Calculated properties

[PBEsol] GaB3As2PSb in Cm: volume = 16.1 Å³/atom
[MS-PBEl] HfNbGaC in P-3m1: energy of formation = -0.70 eV/atom
[r²SCAN] GaAl2BN4 in Pm (remark: without LO-TO splitting): top optical phonon = 903 cm-1
[PBEsol] β-MgAgSb in P4/nmm, +2.25% biaxial strain in the (100) plane, other dimensions held: lowest optical phonon at the zone centre (negative if imaginary) = 34.20 cm⁻¹
[PBEsol] LiCa2PSe in P4/mmm (remark: doubtful): mean electronic relative permittivity = 7.135, long-wavelength refractive index (mean over directions) = 2.671
[PET-MAD-S 1.6 (machine-learned potential)] InGaAlBP4 in I-4: energy of mixing from Ga2AlBP4 and In2AlBP4 in the I-42m structure = 6.507 meV/atom
[PBEsol] FePt2Hg in P4/mmm: energy of formation = -0.13 eV/atom
[PBEsol] Li2CuAsS4 in I-42m: volume = 18.8 Å³/atom
[PBEsol] RuCuBi2O6 in R3 (remark: not the ground state; without LO-TO splitting): top optical phonon = 587 cm-1
[mBEEF] Al4NAs3 in Amm2, +1% biaxial strain in the (001) plane: energy relative to the unstrained cell = 1.451 meV/atom, mean in-plane stress, positive in tension = 1.272 GPa
[MACE-MPA-0 (machine-learned potential)] MAX-phase niobium gallium carbide, biaxially strained by +1.5% in the (0001) plane: volume = 15.0 Å³/atom
[MN12-L] PtSSe in R-3m, +3.6% [1-100]/[0001] shear strain: calculated smallest direct gap = 1.175 eV
[PBEsol] Ca3SbBr3 in Pm-3m (remark: doubtful: two programs disagree under PBEsol): mean lattice thermal conductivity at 300 K = 2.080 W/(m K), mean lattice thermal conductivity at 300 K with a single isotope of each element = 2.105 W/(m K)
[LDA] yttrium niobate (YNbO4) in P2/c: mean electron mass = 1.80 m_e
[r²SCAN] Ti3Co2Ir3 in P-62m, under uniaxial strain of -3.6% in the [0001] direction: lowest optical phonon at the zone centre (negative if imaginary) = 87.47 cm⁻¹
[r²SCAN] MgLaPdSi2 in I-4m2: resistivity from phonons at 300 K (in the basal plane) = 15.48 μΩ cm, resistivity from phonons at 300 K (along c) = 20.37 μΩ cm, electron-phonon coupling constant λ = 0.227, electrons' mean free path at 300 K = 13.95 nm